1. hydrogen on oxygen's site in a stack of monoclinic HfO₂(010) sandwiched between TiN(001) electrodes with 7.5 more oxygen atoms per nm², N = 9.4×10¹³ cm⁻², 2.0 Å from the electrode's outermost plane at interface 1, site with 1 Hf and 1 Ti bonds: HSE (remark: one site in one model; the defect moves or rebonds away from this site; includes a wider rearrangement of the stack; not checked against measurements) formation energy at the electrode's Fermi level (against H2 molecules and O2 molecules) 1.88 eV